| Formula | System | Theory | Remark | Shortest distance from the molecule's Mo to an inhibitor's H [Å] | Height of the precursor's Mo above the undisturbed layer's top heavy atom [Å] | Net Bader charge of the adsorbed molecule [e] |
|---|---|---|---|---|---|---|
| bare Mo(110) | MoO2Cl2 adsorbed on a full inhibitor layer of pyridine (bound by pyridine → C5H4N* + ½ H2; 4.6 per nm²), 1.54 nm² cell | r2SCAN+rVV10 | it binds more strongly between the inhibitors; the adsorbed precursor is ionized, so this holds only at about one per cell | 2.99 | 1.5 | -0.77 |
| clean (0001) facet of Co | MoO2Cl2 adsorbed on a full inhibitor layer of butylphosphonic acid (bound by BuPO3H2 → PC4H10O3* + ½ H2; 5.4 per nm²), 1.47 nm² cell | r2SCAN+rVV10 | - | 3.05 | 2.9 | -0.22 |
| bare TiN(100) | MoO2Cl2 adsorbed on a full inhibitor layer of p-toluidine (bound by toluidine → C7H8N* + ½ H2; 5.6 per nm²), 1.78 nm² cell | r2SCAN+rVV10 | - | 3.09 | 3.1 | -0.32 |